tetragonal Al2CuFeIr2Ti2 [P-4m2, No. 115], V_Ti^{0}, 32-atom cell / DFT (LDA) / density of electronic states g(E) within roughly 0.4 eV on either side of the Fermi level: 0.477 states/eV per atom
orthorhombic Al2BiO8Sb [Cmmm, No. 65] / DFT (r2SCAN) / unit-cell edge length a: 6.376 angstrom / lattice parameter b: 6.483 angstrom / lattice parameter c: 6.193 angstrom / crystal density: 6.652 g/cm³ / average nearest-neighbor distance ⟨d_NN⟩: 1.934 angstrom / shortest interatomic distance: 1.900 angstrom
orthorhombic Ag12AuSn3 [Amm2, No. 38], V_Ag^{0} (site 2 of 7), 32-atom cell / DFT (r2SCAN) / mean outward NN displacement Δr around the defect: -0.040 angstrom / maximum host-atom displacement Δr_max: 0.074 angstrom
tetragonal Ba2CaO12SrTi4 [I4mm, No. 107] / r²SCAN+rVV10 / heat of formation: -3.5 eV per atom
monoclinic Ca2O6OsSc [P21/c, No. 14] / DFT (r2SCAN) (remark: not the ground state) / cell volume per atom: 12 Å³/atom
Sc2CoAl3 [P63/mmc] / hybrid DFT (HSE06) / density of electronic states g(E) within roughly 0.4 eV on either side of the Fermi level: 0.370 states/eV per atom
Ti6Al2O [Fm-3m], neutral Al vacancy, 36-atom cell, from the pure elements / DFT (LDA) (remark: doubtful: it includes the strain energy of another functional's geometry) / energy of formation: 4.3 eV
LaFeSi2 [Cmcm] / DFT (r2SCAN) / density of electronic states g(E) within roughly 0.4 eV on either side of the Fermi level: 0.544 states/eV per atom
monoclinic C4HfNbTaW [Cm, No. 8] / DFT (r2SCAN) / shear sound speed (polycrystalline): 4.175 km s⁻¹ / Θ_D (elastic): 614.2 K
orthorhombic Au3BaIn3 [Pmmn, No. 59] / optB88-vdW / cell volume per atom: 25 Å³/atom
rhombohedral CdHgTe4Zn2 [R3m, No. 160], Ag_Zn (site 2 of 2), 1 in 8 / hybrid DFT (HSE06) / computed largest spacing between adjacent energy levels near the Fermi level: 0.998 eV / computed highest occupied to lowest unoccupied eigenvalue gap: 0.000 eV
rhombohedral AuBa2P(11-20) surface [R3m, No. 160], 6.8 Å film / DFT (PBEsol) / ionization energy: 3.0 eV